Compound & Symmetry & System & Functional & Unpaired-electron count n_unp at a net charge of 0 & Unpaired-electron count n_unp at a net charge of -1 \\
\hline
Ag2 In2 S5 Zn1 & Cm & Li substituting for Zn & r2SCAN with HSE06 band edges & 1 & 0.00 \\